Calculated properties

We ran perturbation theory (r2SCAN) on CaSnI4 (C2/m) and found that its AMSET input high-frequency relative permittivity is 4.8.

We ran perturbation theory (r2SCAN) on tetragonal TlLaTe4 (No. 125) and found that its AMSET input high-frequency relative permittivity is 11.2.

We ran perturbation theory (r2SCAN) on trigonal Mg2ZnO3 (No. 164) and found that its AMSET input high-frequency relative permittivity is 3.5.

When orthorhombic KAlSb4 (No. 62) (temperature: 600, bands: hse06, carriers: electrons, doping: 19) is calculated with perturbation theory (r2SCAN), the AMSET input high-frequency relative permittivity is 11.2.

We ran perturbation theory (r2SCAN) on hexagonal delafossite CuScO2 (temperature: 300, bands: hse06, carriers: holes, doping: 19) and found that its AMSET input high-frequency relative permittivity is 5.5.

We ran perturbation theory (r2SCAN) on Zn5SeS4 (I-4) (temperature: 900, bands: hse06, carriers: electrons, doping: 19) and found that its AMSET input high-frequency relative permittivity is 5.6.

We ran perturbation theory (r2SCAN) on tetragonal ordered LiIn0.5Al0.5Se2 (No. 82) and found that its AMSET input high-frequency relative permittivity is 5.0.

We ran perturbation theory (r2SCAN) on LiZn2F5 (Cmcm) and found that its AMSET input high-frequency relative permittivity is 2.2.

We ran perturbation theory (r2SCAN) on trigonal BaCu2SnS4 (No. 152) (temperature: 900, bands: hse06, carriers: holes, doping: 19) and found that its AMSET input high-frequency relative permittivity is 7.9.

We ran perturbation theory (r2SCAN) on monoclinic GeSeS (No. 14) and found that its AMSET input high-frequency relative permittivity is 5.7.

When pyrite-type CdSe2 (Pa-3) (temperature: 600, bands: hse06, carriers: holes, doping: 19) is calculated with perturbation theory (r2SCAN), the AMSET input high-frequency relative permittivity is 8.9.

We ran perturbation theory (r2SCAN) on monoclinic In2Ga4O9 (No. 12) (temperature: 900, bands: hse06, carriers: electrons, doping: 19) and found that its AMSET input high-frequency relative permittivity is 3.9.

We ran perturbation theory (r2SCAN) on SnGeTe2 (R3m) and found that its AMSET input high-frequency relative permittivity is 39.5.

We ran r²SCAN on rhombohedral Ag3SbTe3 (No. 148) (temperature: 300, carriers: holes, doping: 19) and found that its AMSET input high-frequency relative permittivity is 24.2.

We ran perturbation theory (r2SCAN) on kesterite Cu2ZnSiS4 and found that its AMSET input high-frequency relative permittivity is 6.8.

When ScAlCO (P63mc) is calculated with perturbation theory (r2SCAN), the AMSET input high-frequency relative permittivity is 7.0.

When rhombohedral AlSiS (No. 166) is calculated with perturbation theory (r2SCAN), the AMSET input high-frequency relative permittivity is 6.6.

When Ag2GaBSe4 (I-4) (temperature: 600, bands: hse06, carriers: holes, doping: 19) is calculated with perturbation theory (r2SCAN), the AMSET input high-frequency relative permittivity is 8.0.

When KLiZnO2 (C2/m) is calculated with perturbation theory (r2SCAN), the AMSET input high-frequency relative permittivity is 3.2.

When tetragonal ordered Mg0.5Hg0.5S (No. 115) is calculated with perturbation theory (r2SCAN), the AMSET input high-frequency relative permittivity is 5.6.

When monoclinic ZrSnO4 (No. 13) (temperature: 900, bands: hse06, carriers: electrons, doping: 19) is calculated with perturbation theory (r2SCAN), the AMSET input high-frequency relative permittivity is 4.4.

When orthorhombic Ba3ThSe7 (No. 44) is calculated with perturbation theory (r2SCAN), the AMSET input high-frequency relative permittivity is 5.9.

When tetragonal RbLiTe (No. 129) is calculated with perturbation theory (r2SCAN), the AMSET input high-frequency relative permittivity is 4.1.

We ran perturbation theory (r2SCAN) on monoclinic Cu2CdGeTe2S2 (No. 5) and found that its AMSET input high-frequency relative permittivity is 11.1.